Simulation summary

According to DFT-PBEsol, an O dopant on a Cl site (site 3 of 3) in Cs₅RbCl₆ in No. 164 (1 in 18) has a substitution energy of 3.16 eV.

According to r2SCAN+rVV10, the (0001) surface of indium in No. 194 (19.4 Å film) has a density of states within about 0.2 eV of the Fermi level of 0.460 states/eV per atom.

At the DFT-PBEsol level, MgCdZn₂S₄ in No. 160 shows an elastic constant C13 of 46.19 GPa, an elastic constant C33 of 118.5 GPa, an elastic constant C44 of 19.80 GPa, a Poisson's ratio (Hill average) of 0.344, a longitudinal speed of sound in a polycrystal of 5.066 km/s and a transverse speed of sound in a polycrystal of 2.467 km/s.

At the optB86b-vdW level, the (111) surface of HfRh3 in Pm-3m (9.1 Å film) (remark: doubtful: it includes the strain energy of another functional's geometry) shows a surface energy of 2.49 J/m2.

At the DFT-r2SCAN level, a two-dimensional structure of MgCdCl₄ in No. 12 (2 layers) shows an electron affinity of 3.48 eV.

At the DFT-PBEsol level, the (001) surface of Rb₂CaH₄ in No. 139 (14.6 Å film) shows a surface energy of 0.14 J/m2.

At the DFT-PBEsol level, WMo₂ in No. 139 shows a volume of 15.4 Å³/atom.

At the DFT-PBE level, a neutral Sb vacancy in a sheet of BiSbSeTe₂ (20-atom cell) (remark: doubtful: the cell, or its vacuum, may be too small for this result) shows a work function of 5.12 eV.

At the r2SCAN+rVV10 level, the (010) surface of Li2GaAlO4 in C2/m (7.1 Å film) shows an electron affinity of 2.92 eV.

At the DFT-PBEsol level, the (001) surface of stishovite (silica) (4.0 Å film) shows an ionization energy of 6.95 eV. When SiO2 (amorphous) is measured, the ionisation energy is 9.4 eV.

At the DFT-PBEsol level, Mg₂CdZnS₂O₂ in No. 6 (remark: doubtful) shows a hole mass (harmonic mean over directions) of 0.587 m_e.

At the revPBE level, the (101̄0) surface of CoNi₂Si₆ in No. 164 (9.9 Å film) (remark: doubtful: it includes the strain energy of another functional's geometry) shows a surface energy of 1.46 J/m2.